Simulation summary

formula; symmetry; case; method; remark; ionization potential [eV]; expt.
lanthanum aluminum tungsten oxide (LaAlWO₆); No. 149; (11-20) slab, d_slab = 7.6 Å; r2SCAN+D3(BJ); -; 6.91; -
ZnTiO₃ (zinc metatitanate); No. 36; (010) slab, d_slab = 20.5 Å; HISS; -; 7.75; -
BiSeI (bismuth selenide iodide); No. 11; two-dimensional crystal, 2 monolayers; HSE06+D3; -; 6.53; "BiSeI (Pnma): ionisation energy 6.3 eV (approximate; BiOI contamination observed on sample surface)"
AgAlSe₂ (silver aluminum diselenide); No. 156; (11-20) slab, d_slab = 7.4 Å; optB88-vdW; -; 6.00; -
SrS; -; (001) film, about 15 Å thick; BLYP; -; 4.30; -
copper hafnium sulfide (Cu₂HfS₃); No. 11; (010) slab, d_slab = 5.5 Å; optB88-vdW; -; 5.28; -
Mo2Se3Te; P2/m; sheet, 1 layer; DFT (LDA); doubtful; 5.66; -
ordered Cd₀.₇₅Hg₀.₂₅O(110); No. 31; d_slab = 9.6 Å; DFT (r2SCAN); -; 6.09; -
GaSF; No. 160; two-dimensional crystal, 2 monolayers; DFT (r2SCAN); doubtful; 4.10; -
PbCd3Se2Te2; Amm2; (010) surface, 15.1 Å film; DFT (r2SCAN); -; 5.39; -
Ge5S2Se2Te; Cm; (010) surface, 5.9 Å film; hybrid DFT (HSE06); -; 4.93; -
LaScO₃ (lanthanum scandium oxide); No. 11; (001) slab, d_slab = 19.2 Å; DFT (r2SCAN); -; 5.48; -